DFT results

At the HSE06 ΔSCF on r2SCAN+rVV10 geometries level, a Cl atom (bonded to Hf; one of 4 alike) of intact adsorbed HfCl4 on AlN(10-10), with one F on each top Al and one H on each top N (coverage 1.08 per nm²) (remark: not checked against measurements) shows a core-level Cl 2p3/2 binding-energy shift (relative to Cl bonded to Hf in gaseous HfCl4) of -1.71 eV. According to HSE06 ΔSCF on r2SCAN+rVV10 geometries, a Cl atom (in Cl2Si; bonded to Si; one of 2 alike) of the adsorbed product of the step O-H* + O-SiCl3* → (O)2SiCl2* + HCl (earlier: SiCl4 binds at O-H and loses Cl as HCl) on amorphous SiO2 with 4.1 OH per nm² (coverage 0.69 per nm²) (remark: not checked against measurements; one small patch, and a learned potential made the glass; the surface is metastable, as it has a lower form; the product may have lower forms) has a core-level Cl 2p3/2 binding-energy shift (relative to Cl bonded to Si in gaseous SiCl4) of -0.56 eV.